First-principles data

| Compound | Space group | Method | Remark | Result |
|---|---|---|---|---|
| Ru2LaCaO6 | Fm-3m | PBE | - | magnetic moment 0.28 μB per atom |
| Ta2InC | P63/mmc | WC | - | density of states within about 0.2 eV of the Fermi level 0.427 states/eV per atom |
| ordered Sc0.5In0.5N | P4/mmm | PET-MAD-S 1.6 (machine-learned potential) | - | energy relative to the C2/m order 12.88 meV/atom |
| ScSbO4 | I-4 | PBEsol | without LO-TO splitting | highest zone-center phonon 897 cm⁻¹ |